Formula; System; Method; Smallest distance between an copper atom and any silicon atom [Å]; Smallest distance between an copper atom and any molybdenum atom [Å]; Bader charge on the copper solute [e]; Normal expansion relative to the clean grain boundary [Å]
C11b MoSi2 bicrystal with Cu-for-Si substitution at its (112)[1-10] symmetric tilt boundary; 4.89 solute atoms per nm²; r2SCAN; 2.17; 2.52; -0.36; -0.03